Calculated properties

With DFT (r2SCAN), we obtain for Ir4GaAl3 (P4/mmm) (remark: metallic, and in good metals electrons carry most of the heat) a ratio of bulk modulus to shear modulus of 2.35, a speed of longitudinal sound waves of 5.28 km/s, a transverse wave speed c_T of 2.75 km/s, a Debye-averaged speed of sound of 3.08 km/s, a Debye temperature of 385 K and a κ_L,min of 1.1 W/m-K.
With DFT (r2SCAN), we obtain for ZrNi2Zn (P63/mmc) (remark: metallic, and in good metals electrons carry most of the heat) a ratio of bulk modulus to shear modulus of 2.79, a speed of longitudinal sound waves of 5.41 km/s, a transverse wave speed c_T of 2.67 km/s, a Debye-averaged speed of sound of 2.99 km/s, a Debye temperature of 367 K and a κ_L,min of 1.0 W/m-K.
With DFT (r2SCAN), we obtain for AsBBaO₅ (P3₁21, trigonal) a ratio of bulk modulus to shear modulus of 1.90, a speed of longitudinal sound waves of 5.59 km/s, a transverse wave speed c_T of 3.11 km/s, a Debye-averaged speed of sound of 3.47 km/s, a Debye temperature of 431 K and a κ_L,min of 1.1 W/m-K.
Calculations on AgIn₂SbTe₂ (Cmc2₁, orthorhombic) with r2SCAN+rVV10 yield a ratio of bulk modulus to shear modulus of 2.89, a speed of longitudinal sound waves of 3.17 km/s, a transverse wave speed c_T of 1.54 km/s, a Debye-averaged speed of sound of 1.73 km/s, a Debye temperature of 159 K and a κ_L,min of 0.33 W/m-K.